monoclinic Al$_7$BN$_8$ (space group Cm), Re substituting for B, ordered phase of the alloy by HSE06 (remark: spin-orbit coupling matters here, and is left out; less sure for a partly filled d or f shell; the host's gap may be too narrow) => triple donor level (+2/+3) above E$_v$ 0.42 eV, triple donor level (+2/+3) below E$_c$ 4.63 eV, double donor level (+1/+2) above E$_v$ 2.02 eV, double donor level (+1/+2) below E$_c$ 3.02 eV, donor level (0/+1) above E$_v$ 2.87 eV, donor level (0/+1) below E$_c$ 2.18 eV
Sc impurity in the Σ5 (001) twist GB of bcc Mo, solute at the Mo site with the most free volume, 1 atom per 0.99 nm² by r2SCAN (remark: this method missed its lab check) => segregation energy from substitutional solution in bulk molybdenum (negative when the solute is bound) -0.45 eV